optB88-vdW//rev-vdW-DF2 run on reaction N2* → 2 N* on Al-terminated θ-CuAl2(001) (remark: the same calculation in rev-vdW-DF2 missed its lab check) finished: Ea,app (from the gas-phase reactant) = 0.09 eV
rev-vdW-DF2 run on the reaction Ru(acac)2(CO)2* → Ru(CH3C(O)CHC(CH2)O)(acac)(CO)2* + H* on Ru(0001) precovered with 5.0 H per nm², 1.59 nm² cell, acac: acetylacetonate (remark: this method missed its lab check on clean surfaces' barriers; the search may have missed a lower arrangement of the layer; any barrier to entering the layer is left out) finished: Ea,app (from the gas-phase reactant) = -2.67 eV
rev-vdW-DF2 run on reaction Mo((CH3)3CN)2(N(CH3)2)2* → Mo((CH3)3CN)2(CH3NCH2)(N(CH3)2)* + H* on Mo(110) precovered with 1.1 (CH3)3CN per nm², slab area 1.75 × 10⁻¹⁴ cm² per cell (remark: this method missed its lab check on clean surfaces' barriers) finished: Ea,app (from the gas-phase reactant) = -3.88 eV, TS energy shift, covered minus clean surface, gas-referenced = 0.39 eV
r2SCAN+rVV10//rev-vdW-DF2 run on the reaction Rh(C2H4)2(acac)* → Rh(CH3C(O)CHC(CH2)O)(C2H4)2* + H* on Rh(111) precovered with 23.5 B per nm², 1.57 nm² cell, acac: acetylacetonate (remark: the same calculation in rev-vdW-DF2 missed its lab check on clean surfaces' barriers; the layer has a lower arrangement that the search missed; the search may have missed a lower arrangement of the layer; the slab's lower magnetic state isn't used) finished: Ea,app (from the gas-phase reactant) = -0.83 eV
optB88-vdW//rev-vdW-DF2 run on elementary step H2O* → OH* + H* on the Al termination of RuAl(100) at 20.5 nm⁻² O precoverage, slab area 1.07 × 10⁻¹⁴ cm² per cell (remark: the same calculation in rev-vdW-DF2 missed its lab check on clean surfaces' barriers; the layer has a lower arrangement that the search missed; the barrier may be too high, as the path starts above the reactants' lowest state; the surface itself rearranges; the layer rearranges into a higher form than its reference, and a lower one may exist; may include a further rebuilding of the surface) finished: Ea,app (from the gas-phase reactant) = 0.80 eV, TS energy shift, covered minus clean surface, gas-referenced = 1.01 eV
rev-vdW-DF2 run on Al(CH3CH(CH2)CH3)2(Me-amd)* → Al(CH3CH(CH2)CH3)2* + Me-amd* on the Al/Co-terminated CoAl(110) surface, Me-amd: N,N'-dimethylacetamidinate (remark: this method missed its lab check) finished: Ea,app (from the gas-phase reactant) = -1.98 eV
r2SCAN+rVV10//rev-vdW-DF2 run on reaction Ir(MeCp)(chd)* → Ir(cyclo[CH2CHCHCHCHCH])(MeCp)* + H* on Ir(111) precovered with 1.2 (MeCp) per nm², 1.61 nm² cell, chd: 1,3-cyclohexadiene (remark: the same calculation in rev-vdW-DF2 missed its lab check on clean surfaces' barriers; any barrier to entering the layer is left out) finished: Ea,app (from the gas-phase reactant) = -0.69 eV
RPBE//rev-vdW-DF2 run on splitting of surface-bound SiF3N(CH3)2 into surface-bound SiF2N(CH3)2 and one fluorine adatom on the molybdenum/silicon-terminated (110) face of tetragonal MoSi2 (remark: DFT didn't follow the whole path) finished: Ea,app (from the gas-phase reactant) = 1.00 eV
RPBE//rev-vdW-DF2 run on reaction Ti(N(CH3)2)3(Cp)* → Ti(cyclo[CCHCHCHCH])(N(CH3)2)3* + H* on Si-terminated TiSi(210) (axes b < c < a) (remark: the barrier may be too low, as DFT didn't follow the whole path) finished: Ea,app (from the gas-phase reactant) = 1.76 eV
RPBE//rev-vdW-DF2 run on the reaction cyclo[C(CH3)CH2CH2CH2CH]* → cyclo[C(CH3)CH2CH2CHCH]* + H* on Al/Sc-terminated Al3Sc(111) finished: Ea,app (from the gas-phase reactant) = 1.29 eV
RPBE//rev-vdW-DF2 run on the reaction SiH3CH3* → SiH2CH3* + H* on Ni/Si-terminated NiSi(111) finished: Ea,app (from the gas-phase reactant) = 0.48 eV
RPBE//rev-vdW-DF2 run on *SiF3I → *SiF2I + *F on C54-TiSi2(111) (Si-terminated) (remark: a lower path, on which other bonds change too, may exist; only an estimate, as no saddle converged) finished: Ea,app (from the gas-phase reactant) = 1.09 eV
optB88-vdW//rev-vdW-DF2 run on the reaction AlH(CH3)F* → AlH(CH3)* + F* on Al/Ir-terminated IrAl(110) (remark: the same calculation in rev-vdW-DF2 missed its lab check; the saddle has no imaginary mode on a rigid slab) finished: Ea,app (from the gas-phase reactant) = -1.98 eV
r2SCAN+rVV10//rev-vdW-DF2 run on SiCl2I2(ads) → SiClI2(ads) + Cl(ads) on Si-terminated tetragonal WSi2(112) (remark: the same calculation in rev-vdW-DF2 missed its lab check; further bonds break past the saddle) finished: Ea,app (from the gas-phase reactant) = -0.62 eV
RPBE//rev-vdW-DF2 run on the reaction Al(dmap)(CH3)2* → Al(CH3)2* + dmap* on Al/Ni-terminated NiAl(110), dmap: 1-dimethylamino-2-propoxide (remark: DFT didn't follow the whole path) finished: Ea,app (from the gas-phase reactant) = 1.31 eV
RPBE//rev-vdW-DF2 run on reaction SiCl3F(a) → SiCl2F(a) + Cl(a) on PtSi(011), Si termination, b < a < c axis convention finished: Ea,app (from the gas-phase reactant) = 0.89 eV